DFT results

PBEsol ΔSCF on r2SCAN geometries gives a pair made of a substitutional germanium impurity at the gallium site and a substitutional calcium impurity at the gallium site in β-gallia (charge 0, on the Ga site with 6 O at 1.94 to 2.07 Å and the Ga site with 4 O at 1.84 to 1.87 Å, atom: Ca with 6 O at 2.20 to 2.31 Å, part of the defect) (remark: such values missed their lab check, which had only other elements) a core-level Ca 2p binding-energy shift (relative to Ca on Ga's site at charge -1) of 0.47 eV.